Relaxed structures from a DFT study of these cases:
- C on O's site with added H near the interface of amorphous HfO2 on amorphous InGaZn4O7
- C on O's site near the interface of amorphous HfO2 on amorphous InGaZn4O7

They can include metastable forms and reference structures, such as a clean host or a free molecule. Learned potentials proposed many of the starting structures, and made any amorphous part.

A periodic cell (CGa11HHf40In11O156Zn44, charge +1), relaxed in r2SCAN:
264
Lattice="11 0 0 0 11 0 0 0 26.5684" pbc="T T T"
O 4.419 8.57 0.201
O 10.97 7.09 0.535
O 2.977 6.452 0.692
In 1.469 2.486 0.839
O 9.754 9.471 0.832
O 6.789 8.94 0.961
Zn 0.207 10.745 1.047
Zn 7.36 7.079 1.111
O 6.199 5.515 1.302
Zn 5.91 1.774 1.457
O 1.294 4.447 1.492
Zn 2.891 8.326 1.519
O 1.898 9.927 1.51
O 5.187 10.959 1.517
In 8.025 10.488 1.567
O 10.871 1.541 2.01
Zn 4.465 5.991 2.006
Zn 3.349 0.037 2.177
O 7.835 1.436 2.217
Zn 10.187 7.9 2.168
O 2.643 1.835 2.465
O 5.415 3.212 2.61
Zn 5.553 9.127 2.557
O 8.909 4.116 2.679
Zn 6.936 4.346 2.701
Ga 9.313 2.351 2.752
O 8.442 7.244 2.779
O 4.271 7.765 2.936
Zn 1.498 5.168 3.228
O 3.478 5.382 3.619
O 7.066 9.976 3.594
Zn 0.993 1.807 3.699
O 0.126 6.508 3.654
In 3.74 3.178 3.754
O 10.247 9.178 3.917
O 4.006 10.555 4.026
In 9.047 5.704 4.127
O 1.715 3.49 4.43
Zn 8.207 8.676 4.433
Zn 5.79 0.186 4.47
O 9.94 1.872 4.5
O 7.092 4.877 4.63
O 2.193 8.361 4.581
Ga 3.599 7.005 4.663
Zn 10.109 10.942 4.728
Ga 0.407 7.965 4.769
O 1.274 0.297 5.086
O 5.037 2.023 5.068
Ga 2.743 10.03 5.188
Zn 6.361 3.351 5.465
O 8.268 7.212 5.672
O 5.027 7.374 5.799
Zn 1.016 4.677 5.87
O 10.021 4.962 5.877
Zn 9.54 3.054 6.095
O 2.359 6.077 6.147
Zn 6.521 6.137 6.102
O 8.868 10.435 6.135
O 5.973 10.801 6.478
Ga 1.186 1.368 6.62
O 0.086 7.971 6.585
Zn 4.684 1.327 6.835
O 7.751 2.416 6.768
O 0.438 3 6.904
O 5.336 4.463 6.866
Zn 5.277 8.945 6.913
O 3.25 9.524 6.93
Ga 7.651 0.499 7.001
In 9.441 6.6 7.34
O 2.843 1.174 7.413
Zn 3.694 5.305 7.386
Zn 10.158 9.595 7.369
Zn 1.905 7.671 7.545
O 0.119 0.306 7.701
O 7.571 5.603 7.965
In 6.594 3.681 8.41
Ga 2.606 10.523 8.5
O 5.213 2.048 8.589
O 3.394 6.863 8.639
Zn 0.643 3.968 8.655
O 10.765 5.692 8.708
O 6.121 8.365 8.696
O 9.323 8.451 8.748
O 7.62 0.267 8.823
O 2.593 4.171 8.868
O 1.463 9.112 8.921
Zn 3.264 2.384 9.225
Ga 0.193 1.034 9.405
Zn 4.282 8.358 9.552
Zn 5.718 0.523 9.671
In 6.746 6.487 9.69
O 4.127 10.313 9.675
O 1.979 0.833 9.837
O 10.667 2.719 9.762
In 7.675 9.387 9.923
O 5.327 4.954 10.078
In 10.873 9.056 10.296
O 10.052 0.046 10.392
O 7.393 3.172 10.389
In 3.263 5.596 10.355
Zn 8.238 1.388 10.489
Ga 10.341 5.987 10.46
O 8.512 6.103 10.823
O 3.929 2.175 11.101
O 0.519 7.241 11.101
O 6.844 0.04 11.237
Zn 5.562 3.296 11.242
O 3.69 7.537 11.303
O 6.575 7.835 11.322
O 9.063 9.026 11.503
In 3.279 0.103 11.592
Zn 10.793 2.715 11.708
Zn 8.491 4.319 11.677
O 10.554 4.642 11.727
Zn 2.016 8.116 12.137
O 1.513 10.008 12.097
O 2.553 4.915 12.19
O 9.116 1.777 12.323
Zn 9.41 10.798 12.314
Zn 2.727 2.94 12.477
Zn 8.234 7.607 12.526
Ga 5.126 7.964 12.462
O 4.662 9.742 12.697
O 1.011 2.044 13.012
Zn 0.455 5.685 13.129
Zn 6.403 10.711 13.148
O 5.396 3.485 13.16
O 3.699 0.977 13.577
O 8.204 4.216 13.603
O 5.219 6.542 13.68
O 9.551 6.745 13.685
O 1.466 7.294 13.802
Zn 0.938 10.97 13.778
Zn 6.384 4.932 13.933
Zn 3.472 5.357 13.86
O 7.089 8.79 13.927
Ga 8.378 2.351 13.991
O 9.966 10.049 14.006
Zn 10.688 8.237 14.226
O 2.889 3.38 14.469
C 6.92 1.152 14.585
Zn 3.872 10.296 14.566
Hf 4.754 2.326 14.67
O 10.917 4.633 14.748
Hf 0.853 2.842 14.981
O 2.025 9.835 15.097
O 4.295 8.497 15.206
O 9.717 2.217 15.318
Hf 8.288 9.963 15.345
Hf 9.144 5.521 15.352
Hf 6.136 7.702 15.532
O 0.859 0.939 15.56
O 7.015 5.843 15.553
O 2.991 5.896 15.673
Hf 2.399 7.842 15.658
O 8.53 7.889 15.92
O 7.372 0.862 16.025
O 5.046 3.834 16.065
O 0.416 8.184 16.136
O 4.451 0.831 16.33
O 8.227 3.962 16.389
O 6.549 9.496 16.5
O 9.712 10.052 16.709
H 3.599 0.854 16.849
O 1.718 3.298 16.814
Hf 0.928 10.425 16.881
Hf 3.31 4.523 17.112
Hf 8.88 2.181 17.216
O 9.866 5.966 17.242
O 5.314 6.784 17.237
Hf 6.579 4.745 17.446
Hf 9.893 7.976 17.434
O 2.611 8.673 17.533
Hf 5.99 0.101 17.607
O 2.107 0.677 17.926
O 10.442 0.922 18.11
O 10.249 3.417 18.231
O 7.302 2.967 18.359
O 2.875 6.048 18.382
Hf 0.994 2.24 18.513
O 4.863 4.236 18.52
Hf 4.095 7.721 18.53
O 7.753 0.478 18.567
O 0.1 9.367 18.648
O 4.927 9.778 18.726
O 7.671 5.861 18.804
O 8.519 8.658 18.79
O 5.191 1.449 19.146
Hf 9.54 5.081 19.246
O 2.358 3.694 19.255
O 0.382 6.838 19.442
Hf 9.425 10.512 19.435
O 5.628 7.385 19.909
Hf 4.225 3.187 20.121
Hf 7.263 2.01 20.248
Hf 1.848 5.548 20.168
Hf 7.658 7.651 20.291
Hf 1.084 8.68 20.28
O 2.458 10.22 20.396
Hf 4.407 10.877 20.382
O 0.718 1.924 20.513
O 8.635 3.662 20.481
O 2.914 7.529 20.467
O 9.057 1.115 20.644
O 10.978 4.603 20.742
O 9.04 6.4 20.948
O 10.98 10.308 21.003
O 3.426 1.529 21.134
O 5.944 3.349 21.123
O 8.541 9.437 21.132
O 6.281 0.381 21.217
O 3.626 4.933 21.204
Hf 10.084 2.672 21.541
Hf 4.77 7.389 21.742
Hf 1.655 0.583 21.797
O 4.681 9.465 21.856
O 0.033 7.977 22.044
O 6.749 8.073 22.181
O 1.462 5.941 22.304
Hf 10.252 5.861 22.5
O 7.9 2.435 22.65
O 5.872 5.878 22.622
Hf 9.893 9.798 22.744
Hf 6.485 10.12 22.77
O 10.899 1.112 22.885
O 1.831 3.292 22.982
Hf 6.647 4.026 22.97
O 1.816 9.686 22.961
O 10.357 3.883 23.181
Hf 3.057 4.703 23.184
O 3.578 7.186 23.361
O 8.339 5.44 23.468
Hf 1.558 7.705 23.479
O 8.29 10.812 23.481
O 4.711 3.481 23.642
O 8.902 8.191 23.734
O 2.374 0.995 23.761
O 5.753 0.566 24.132
Hf 7.154 7.069 24.083
Hf 0.627 2.423 24.443
O 10.995 6.668 24.469
O 6.002 8.831 24.522
Hf 7.838 1.446 24.633
O 10.879 9.581 24.628
Hf 4.101 1.88 24.85
Zn 9.219 4.071 24.903
O 2.506 5.637 24.914
O 7.26 3.514 24.959
Hf 1.903 10.407 24.976
O 9.621 2.018 25.065
O 5.631 6.071 25.236
O 2.22 8.393 25.282
Hf 3.948 7.13 25.511
O 2.46 2.86 25.604
Hf 9.893 8.082 25.621
O 0.052 4.04 25.736
O 3.725 10.997 25.723
O 8.202 7.036 25.903
O 0.866 0.828 26.033
Hf 5.577 10.12 26.112
O 7.331 0.282 26.245
Zn 5.964 4.365 26.245
O 5.19 2.551 26.358
Hf 1.124 5.607 26.43

A periodic cell (CGa11HHf40In11O156Zn44, charge +1), relaxed in r2SCAN:
264
Lattice="11 0 0 0 11 0 0 0 26.5684" pbc="T T T"
O 4.394 8.573 0.198
O 10.949 7.086 0.529
O 2.958 6.451 0.692
In 1.464 2.475 0.845
O 9.74 9.469 0.827
O 6.773 8.937 0.951
Zn 7.349 7.079 1.112
Zn 0.197 10.738 1.054
O 6.191 5.513 1.301
Zn 5.902 1.768 1.449
O 1.284 4.439 1.493
Zn 2.876 8.323 1.525
O 1.878 9.92 1.546
O 5.172 10.956 1.516
In 8.011 10.483 1.562
O 10.869 1.534 2.013
Zn 4.457 5.992 2
Zn 3.338 0.03 2.189
O 7.83 1.431 2.221
Zn 10.185 7.901 2.166
O 2.64 1.832 2.469
O 5.415 3.211 2.598
Zn 5.545 9.125 2.554
O 8.911 4.11 2.672
Zn 6.937 4.343 2.696
Ga 9.311 2.344 2.752
O 8.442 7.24 2.775
O 4.267 7.763 2.932
Zn 1.502 5.165 3.226
O 3.481 5.38 3.618
O 7.067 9.967 3.587
Zn 0.993 1.806 3.706
O 0.133 6.507 3.651
In 3.747 3.175 3.752
O 10.253 9.173 3.912
O 4.014 10.552 4.032
In 9.056 5.697 4.12
O 1.724 3.489 4.43
Zn 8.211 8.669 4.426
Zn 5.801 0.184 4.463
O 9.95 1.868 4.497
O 7.102 4.873 4.623
O 2.202 8.357 4.589
Ga 3.608 7.003 4.663
Zn 10.122 10.937 4.724
Ga 0.414 7.964 4.767
O 1.283 0.291 5.093
O 5.051 2.022 5.061
Ga 2.754 10.025 5.195
Zn 6.377 3.347 5.465
O 8.282 7.207 5.668
O 5.042 7.373 5.793
Zn 1.032 4.675 5.871
O 10.037 4.958 5.871
Zn 9.56 3.051 6.095
Zn 6.536 6.134 6.097
O 8.887 10.434 6.135
O 2.375 6.075 6.156
O 5.994 10.795 6.469
Ga 1.204 1.36 6.629
O 0.1 7.969 6.585
Zn 4.703 1.317 6.825
O 7.772 2.413 6.762
O 0.457 2.995 6.905
O 5.364 4.471 6.863
Zn 5.3 8.941 6.91
O 3.272 9.515 6.934
Ga 7.668 0.497 6.999
In 9.462 6.595 7.332
O 2.865 1.163 7.413
Zn 3.716 5.298 7.386
Zn 10.174 9.596 7.37
Zn 1.928 7.665 7.548
O 0.138 0.303 7.716
O 7.603 5.6 7.967
In 6.621 3.682 8.407
Ga 2.639 10.515 8.507
O 5.253 2.044 8.562
O 3.423 6.853 8.649
Zn 0.683 3.963 8.653
O 10.793 5.684 8.698
O 6.152 8.358 8.69
O 7.648 0.264 8.82
O 9.345 8.449 8.752
O 2.633 4.16 8.865
O 1.49 9.105 8.925
Zn 3.307 2.374 9.223
Ga 0.235 1.031 9.418
Zn 4.316 8.346 9.554
Zn 5.743 0.547 9.688
In 6.778 6.489 9.688
O 4.166 10.3 9.674
O 2.02 0.825 9.845
O 10.717 2.72 9.775
In 7.696 9.389 9.925
O 5.379 4.941 10.075
In 10.894 9.055 10.291
O 10.079 0.049 10.399
O 7.446 3.163 10.379
In 3.317 5.579 10.358
Ga 10.372 5.986 10.447
Zn 8.294 1.381 10.468
O 8.544 6.111 10.828
O 4.029 2.126 11.066
O 0.539 7.241 11.099
O 6.886 0.04 11.237
Zn 5.626 3.289 11.259
O 3.724 7.538 11.315
O 6.593 7.84 11.324
O 9.09 9.023 11.51
In 3.337 0.076 11.598
Zn 10.864 2.732 11.717
Zn 8.527 4.317 11.66
O 10.584 4.652 11.73
Zn 2.04 8.109 12.122
O 1.546 10.004 12.086
O 2.651 4.854 12.18
O 9.171 1.789 12.315
Zn 9.439 10.796 12.32
Zn 2.863 2.886 12.496
Zn 8.255 7.597 12.52
Ga 5.153 7.986 12.48
O 4.692 9.763 12.744
O 1.077 2.068 13.022
Zn 6.434 10.706 13.144
O 5.433 3.444 13.168
Zn 0.39 5.731 13.151
O 3.666 1.032 13.552
O 8.227 4.215 13.594
Zn 1.051 0.003 13.745
O 5.244 6.542 13.682
O 9.576 6.74 13.699
Zn 3.519 5.377 13.837
O 1.458 7.311 13.788
Ga 8.332 2.357 13.914
Zn 6.38 4.901 13.946
O 7.107 8.75 13.942
O 9.964 10.081 14.028
Zn 10.683 8.272 14.239
O 2.947 3.424 14.531
C 6.969 1.124 14.562
Hf 4.819 2.245 14.739
Zn 3.932 10.396 14.724
O 10.924 4.606 14.762
Hf 1.017 2.942 14.968
O 2.039 9.888 15.121
O 4.3 8.502 15.193
H 10.254 1.331 15.29
O 9.694 2.16 15.315
Hf 9.126 5.542 15.381
Hf 8.283 9.907 15.37
O 0.764 0.987 15.53
Hf 6.115 7.688 15.54
O 7.019 5.832 15.557
O 2.999 5.919 15.648
Hf 2.403 7.865 15.626
O 8.582 7.833 15.935
O 7.418 0.831 15.996
O 4.647 0.744 16.143
O 5.081 3.827 16.07
O 0.424 8.16 16.129
O 8.212 3.911 16.358
O 6.567 9.447 16.529
O 9.73 10.026 16.709
O 1.71 3.324 16.857
Hf 0.937 10.437 16.895
Hf 3.319 4.54 17.083
O 5.285 6.751 17.232
Hf 8.765 2.175 17.325
O 9.859 5.931 17.26
Hf 6.553 4.755 17.445
Hf 5.892 0.099 17.547
Hf 9.944 7.949 17.471
O 2.596 8.678 17.512
O 1.97 0.673 18.012
O 10.348 0.949 18.103
O 10.174 3.417 18.269
O 7.26 3.02 18.414
O 2.836 6.043 18.365
O 7.711 0.528 18.543
Hf 0.931 2.264 18.538
O 4.832 4.251 18.516
Hf 4.06 7.717 18.523
O 0.103 9.393 18.645
O 4.871 9.771 18.717
O 7.644 5.885 18.797
O 8.536 8.66 18.793
O 5.159 1.457 19.143
O 2.309 3.697 19.298
Hf 9.493 5.09 19.272
O 0.331 6.861 19.411
Hf 9.387 10.53 19.415
O 5.597 7.388 19.9
Hf 4.181 3.184 20.108
Hf 1.812 5.556 20.161
Hf 7.206 2.003 20.29
Hf 7.625 7.667 20.282
Hf 1.05 8.694 20.288
O 2.878 7.533 20.446
O 2.422 10.222 20.408
Hf 4.37 10.875 20.369
O 0.663 1.932 20.528
O 8.584 3.683 20.522
O 9.013 1.122 20.644
O 10.94 4.624 20.751
O 8.998 6.419 20.958
O 10.928 10.312 20.996
O 3.385 1.532 21.127
O 5.887 3.353 21.135
O 8.466 9.464 21.137
O 6.231 0.387 21.226
O 3.594 4.957 21.198
Hf 10.034 2.676 21.555
Hf 4.734 7.377 21.733
Hf 1.619 0.591 21.795
O 4.657 9.456 21.839
O 10.994 7.982 22.04
O 6.713 8.055 22.18
O 1.43 5.952 22.299
Hf 10.213 5.867 22.507
O 7.846 2.42 22.644
O 5.825 5.872 22.631
Hf 9.853 9.801 22.742
Hf 6.463 10.102 22.759
O 10.863 1.111 22.893
O 1.795 3.301 22.986
Hf 6.609 4.028 22.971
O 1.781 9.689 22.952
O 10.319 3.886 23.189
Hf 3.026 4.71 23.178
O 3.543 7.197 23.357
O 8.301 5.439 23.466
Hf 1.522 7.711 23.479
O 8.257 10.811 23.491
O 4.674 3.483 23.646
O 8.866 8.192 23.732
O 2.347 0.999 23.754
O 5.723 0.558 24.136
Hf 7.119 7.065 24.085
Hf 0.593 2.426 24.447
O 10.96 6.668 24.463
O 5.973 8.831 24.518
Hf 7.799 1.444 24.636
O 10.849 9.575 24.617
Hf 4.074 1.878 24.847
Zn 9.185 4.071 24.912
O 2.475 5.642 24.911
O 7.229 3.515 24.956
Hf 1.873 10.411 24.965
O 9.585 2.02 25.064
O 5.599 6.073 25.242
O 2.189 8.399 25.281
Hf 3.917 7.136 25.508
O 2.43 2.858 25.604
Hf 9.865 8.079 25.619
O 0.021 4.042 25.739
O 3.691 10.996 25.723
O 8.179 7.027 25.9
O 0.839 0.822 26.032
Hf 5.549 10.123 26.106
Zn 5.936 4.365 26.248
O 7.301 0.288 26.251
O 5.164 2.548 26.355
Hf 1.102 5.599 26.435

A periodic cell (CGa11HHf40In11O156Zn44, charge +1), relaxed in r2SCAN:
264
Lattice="11 0 0 0 11 0 0 0 26.5684" pbc="T T T"
O 4.405 8.584 0.197
O 10.956 7.094 0.536
O 2.963 6.462 0.694
In 1.472 2.486 0.837
O 9.743 9.477 0.831
O 6.784 8.94 0.946
Zn 0.201 10.747 1.045
Zn 7.352 7.08 1.11
O 6.192 5.514 1.303
Zn 5.91 1.771 1.444
O 1.294 4.447 1.49
Zn 2.879 8.333 1.519
O 1.882 9.93 1.539
O 5.181 10.959 1.511
In 8.013 10.489 1.565
O 10.876 1.542 2.007
Zn 4.46 6 1.998
Zn 3.347 0.038 2.175
O 7.836 1.436 2.225
Zn 10.185 7.911 2.166
O 2.647 1.838 2.461
Zn 5.546 9.132 2.54
O 5.433 3.2 2.619
Ga 9.319 2.349 2.745
O 8.92 4.116 2.668
Zn 6.947 4.346 2.686
O 8.443 7.245 2.775
O 4.269 7.769 2.931
Zn 1.505 5.17 3.223
O 3.485 5.382 3.615
O 7.063 9.972 3.589
Zn 0.999 1.807 3.696
In 3.745 3.178 3.745
O 0.134 6.509 3.651
O 10.251 9.177 3.912
O 4.012 10.555 4.022
In 9.06 5.703 4.116
O 1.723 3.49 4.424
Zn 8.207 8.671 4.421
Zn 5.793 0.185 4.465
O 9.949 1.869 4.493
O 7.107 4.878 4.617
O 2.2 8.36 4.585
Ga 3.607 7.007 4.658
Zn 10.117 10.94 4.722
Ga 0.413 7.967 4.763
O 1.284 0.297 5.086
O 5.036 2.02 5.069
Ga 2.752 10.029 5.186
Zn 6.361 3.351 5.428
O 8.279 7.211 5.666
O 5.038 7.377 5.793
Zn 1.029 4.678 5.862
O 10.034 4.961 5.869
Zn 9.558 3.054 6.08
O 2.373 6.075 6.145
Zn 6.534 6.14 6.085
O 8.882 10.433 6.133
O 5.982 10.803 6.476
Ga 1.2 1.365 6.619
O 0.094 7.969 6.58
Zn 4.697 1.331 6.84
O 7.766 2.414 6.753
O 5.362 4.468 6.846
O 0.451 2.998 6.895
Zn 5.289 8.945 6.91
O 3.264 9.527 6.928
Ga 7.663 0.494 6.994
In 9.458 6.601 7.33
O 2.856 1.173 7.421
Zn 3.716 5.3 7.375
Zn 10.171 9.594 7.372
Zn 1.915 7.664 7.538
O 0.131 0.305 7.7
O 7.597 5.603 7.959
In 6.651 3.673 8.357
Ga 2.616 10.512 8.5
O 5.237 2.063 8.591
Zn 0.666 3.968 8.638
O 3.411 6.863 8.628
O 10.782 5.687 8.698
O 6.141 8.363 8.696
O 7.629 0.266 8.815
O 2.617 4.165 8.847
O 9.338 8.449 8.752
O 1.469 9.105 8.913
Zn 3.255 2.367 9.216
Ga 0.206 1.029 9.404
Zn 4.305 8.348 9.55
Zn 5.731 0.519 9.662
In 6.772 6.489 9.685
O 4.143 10.303 9.671
O 1.989 0.812 9.843
O 10.706 2.722 9.76
In 7.694 9.389 9.925
O 5.341 4.971 10.051
In 3.274 5.598 10.337
In 10.891 9.058 10.304
O 10.05 0.047 10.383
O 7.412 3.169 10.365
Ga 10.357 5.98 10.448
Zn 8.259 1.383 10.484
O 8.531 6.1 10.819
O 3.95 2.14 11.081
Zn 5.523 3.279 11.069
O 0.531 7.232 11.092
O 6.86 0.041 11.233
O 3.695 7.541 11.299
O 6.582 7.825 11.333
O 9.076 9.028 11.51
In 3.3 0.051 11.597
Zn 10.839 2.725 11.7
Zn 8.496 4.319 11.673
O 10.564 4.644 11.731
Zn 2.016 8.102 12.139
O 1.504 9.991 12.087
O 2.67 4.827 12.15
O 9.161 1.786 12.311
Zn 9.437 10.799 12.319
Zn 2.759 2.864 12.501
Zn 8.239 7.613 12.535
Ga 5.126 7.946 12.473
O 4.687 9.732 12.729
O 1.009 2.046 13.039
O 5.583 3.3 13.112
H 6.363 2.723 13.237
Zn 0.339 5.715 13.172
Zn 6.43 10.693 13.152
O 3.651 0.979 13.542
O 8.174 4.208 13.592
O 5.194 6.484 13.656
O 9.562 6.752 13.693
O 1.484 7.253 13.791
Zn 0.97 10.978 13.794
Zn 3.385 5.388 13.851
Ga 8.487 2.348 14.004
Zn 6.369 4.947 13.97
O 7.115 8.767 13.958
O 9.988 10.057 14.014
Zn 10.7 8.247 14.257
C 6.976 1.161 14.537
O 2.935 3.372 14.476
Zn 3.905 10.331 14.665
Hf 4.663 2.185 14.839
O 10.895 4.637 14.786
Hf 0.856 2.846 15.006
O 2.03 9.816 15.082
O 4.311 8.474 15.186
O 9.768 2.216 15.345
Hf 9.136 5.568 15.413
Hf 8.329 9.938 15.377
O 0.924 0.948 15.595
O 7.012 5.865 15.572
Hf 6.135 7.721 15.568
Hf 2.408 7.838 15.65
O 2.981 5.89 15.67
O 8.604 7.854 15.945
O 7.408 0.861 15.982
O 5.059 3.832 16.039
O 0.436 8.11 16.138
O 4.601 0.709 16.169
O 8.22 3.972 16.377
O 6.6 9.469 16.54
O 9.77 10.027 16.713
O 1.711 3.309 16.832
Hf 1.001 10.435 16.921
Hf 3.293 4.536 17.119
Hf 8.848 2.179 17.23
O 5.282 6.786 17.245
O 9.864 5.954 17.295
Hf 6.559 4.75 17.445
Hf 9.963 7.968 17.493
O 2.614 8.711 17.51
Hf 5.918 0.109 17.562
O 2.006 0.668 18.077
O 10.374 0.951 18.128
O 10.204 3.428 18.25
O 7.277 2.993 18.356
O 2.838 6.067 18.37
O 7.729 0.507 18.534
Hf 0.951 2.263 18.544
O 4.835 4.236 18.507
Hf 4.071 7.738 18.54
O 0.121 9.398 18.665
O 4.897 9.78 18.727
O 7.631 5.874 18.805
O 8.55 8.668 18.814
O 5.173 1.46 19.137
O 2.325 3.718 19.272
Hf 9.488 5.076 19.263
O 0.361 6.883 19.432
Hf 9.403 10.545 19.419
O 5.603 7.39 19.91
Hf 4.192 3.193 20.118
Hf 7.222 2.007 20.227
Hf 1.816 5.569 20.167
Hf 7.631 7.669 20.289
Hf 1.061 8.703 20.313
O 2.44 10.224 20.431
Hf 4.385 10.886 20.377
O 0.668 1.951 20.542
O 8.585 3.67 20.498
O 2.893 7.54 20.462
O 9.011 1.121 20.65
O 10.938 4.633 20.75
O 9.006 6.419 20.948
O 10.934 10.321 21.009
O 3.395 1.545 21.124
O 5.913 3.35 21.12
O 6.248 0.402 21.22
O 3.601 4.951 21.198
O 8.454 9.479 21.167
Hf 10.023 2.675 21.567
Hf 4.744 7.391 21.745
Hf 1.626 0.604 21.796
O 4.684 9.467 21.843
O 10.992 7.984 22.055
O 6.725 8.047 22.183
O 1.441 5.958 22.302
Hf 10.224 5.871 22.497
O 5.824 5.872 22.641
O 7.893 2.444 22.664
Hf 6.513 10.106 22.735
Hf 9.868 9.813 22.758
O 10.871 1.116 22.903
O 1.812 3.307 22.989
Hf 6.626 4.029 22.96
O 1.778 9.689 22.956
O 10.335 3.894 23.191
Hf 3.042 4.714 23.182
O 3.55 7.208 23.364
O 8.313 5.45 23.452
Hf 1.526 7.712 23.49
O 8.282 10.831 23.507
O 4.69 3.482 23.637
O 2.362 1.001 23.75
O 8.865 8.211 23.749
O 5.747 0.567 24.131
Hf 7.128 7.066 24.092
Hf 0.605 2.436 24.448
O 10.966 6.673 24.472
O 5.995 8.839 24.511
Hf 7.811 1.46 24.644
O 10.858 9.581 24.631
Hf 4.091 1.878 24.838
Zn 9.197 4.081 24.91
O 2.482 5.649 24.912
O 7.237 3.534 24.957
Hf 1.884 10.417 24.964
O 9.597 2.034 25.079
O 5.605 6.085 25.25
O 2.195 8.405 25.288
Hf 3.924 7.145 25.511
O 2.447 2.861 25.599
Hf 9.868 8.084 25.625
O 0.036 4.049 25.741
O 3.706 10.998 25.716
O 8.191 7.014 25.904
O 0.852 0.831 26.03
Hf 5.566 10.129 26.091
Zn 5.942 4.372 26.243
O 7.308 0.3 26.259
O 5.174 2.554 26.354
Hf 1.108 5.611 26.434
